DFT results

NiAgSn6 (R-3)
functional: MVS
density of states N(E) averaged over approximately E_F ± 0.4 eV: 0.392 states/eV per atom

TiPdGe (Pnma), at 20 gigapascals
functional: DFT (LDA)
density of states N(E) averaged over approximately E_F ± 0.4 eV: 0.409 states/eV per atom

Mg7CuO8 (R-3m), at 15 gigapascals
functional: DFT (PBEsol)
density of states N(E) averaged over approximately E_F ± 0.4 eV: 0.164 states/eV per atom
spin polarization near the Fermi level: -93.51 %
largest local magnetic moment (spin contribution): 0.617 Bohr magnetons

Cu6InO8 (Fm-3m)
functional: DFT (PBEsol)
density of states N(E) averaged over approximately E_F ± 0.4 eV: 0.454 states/eV per atom

Nb3W4Mo (I4/mmm), at 10 gigapascals
functional: DFT (PBEsol)
density of states N(E) averaged over approximately E_F ± 0.4 eV: 0.487 states/eV per atom

Y6As5S (C2/m)
functional: r2SCAN-L
density of states N(E) averaged over approximately E_F ± 0.4 eV: 0.173 states/eV per atom

Fe2Rh3Ge (P-3m1), lattice fixed to that of Fe2Co3Ge
functional: DFT (LDA)
density of states N(E) averaged over approximately E_F ± 0.4 eV: 1.108 states/eV per atom
spin polarization near the Fermi level: -18.17 %
largest local magnetic moment (spin contribution): 2.310 Bohr magnetons

CoAuCuBi3 (P-3m1), at 1.5 GPa
functional: mTASK
density of states N(E) averaged over approximately E_F ± 0.4 eV: 0.524 states/eV per atom

Sn4S5Se2Te (P3m1), -1.5% uniaxial strain along [11-20]
functional: rev-vdW-DF2
density of states N(E) averaged over approximately E_F ± 0.4 eV: 0.192 states/eV per atom
strain energy E_s: 1.411 meV/atom
longitudinal stress in uniaxial tension (+) or compression (−): -1.237 GPa

HfTi3SiC2 (Cmcm)
functional: vdW-DF3-opt2
density of states N(E) averaged over approximately E_F ± 0.4 eV: 0.482 states/eV per atom

Hf3TiSe5Te3 (P3m1), +1.6% strain applied along the [1-100] axis
functional: HSE06+D3(BJ)
density of states N(E) averaged over approximately E_F ± 0.4 eV: 0.191 states/eV per atom

WReS2Te2 (Cm), at 4 GPa
functional: DFT (LDA)
density of states N(E) averaged over approximately E_F ± 0.4 eV: 0.225 states/eV per atom

Y4GeBiSe2 (Imma), (001) plane strained biaxially by -1%
functional: optPBE-vdW
density of states N(E) averaged over approximately E_F ± 0.4 eV: 0.290 states/eV per atom

NbCo5 (Cmmm), ISPIN = 1
functional: MS-PBEl
density of states N(E) averaged over approximately E_F ± 0.4 eV: 1.207 states/eV per atom

YPt5 (Cm)
functional: DFT (r2SCAN)
density of states N(E) averaged over approximately E_F ± 0.4 eV: 0.811 states/eV per atom

C12H12Cl4AgN2 (P-1), on the lattice of C12H12Cl4CuN2
functional: N12
remark: doubtful: a missing or small moment may come from starting with too little spin, or none
density of states N(E) averaged over approximately E_F ± 0.4 eV: 0.086 states/eV per atom

Ti3NbC3 (Cmcm)
functional: DFT (LDA)
density of states N(E) averaged over approximately E_F ± 0.4 eV: 0.397 states/eV per atom

Sc8Pt4Cu2ZnCd (P2/m), (001) plane strained biaxially by -2.4%
functional: r2SCAN+SOC
density of states N(E) averaged over approximately E_F ± 0.4 eV: 0.560 states/eV per atom

Ge5Si7C4 (Pm), +1% uniaxial strain along [001]
functional: GFN1-xTB (tight binding)
density of states N(E) averaged over approximately E_F ± 0.4 eV: 0.088 states/eV per atom

Nb3HfSi2Sn2 (P-6m2)
functional: OFR2
density of states N(E) averaged over approximately E_F ± 0.4 eV: 0.492 states/eV per atom

Sr3In2O4Te2 (R-3m), at 1.5 gigapascals
functional: HSE06+D3(BJ)
remark: doubtful: it relaxed to a cell whose proportions differ from the given one's by over 8%
density of states N(E) averaged over approximately E_F ± 0.4 eV: 0.158 states/eV per atom

NbSeS (P-3m1), P-3m1 ordering, 25% unlike pairs
functional: rSCAN
density of states N(E) averaged over approximately E_F ± 0.4 eV: 0.537 states/eV per atom

CrZn3Se4 (P-43m), magnetic ordering: ferromagnetic
functional: r2SCAN-L
density of states N(E) averaged over approximately E_F ± 0.4 eV: 0.456 states/eV per atom
spin polarization near the Fermi level: 100 %
largest local magnetic moment (spin contribution): 3.514 Bohr magnetons

Co6PdNi5 (Immm)
functional: DFT (r2SCAN)
density of states N(E) averaged over approximately E_F ± 0.4 eV: 0.827 states/eV per atom
spin polarization near the Fermi level: -67.77 %
largest local magnetic moment (spin contribution): 1.980 Bohr magnetons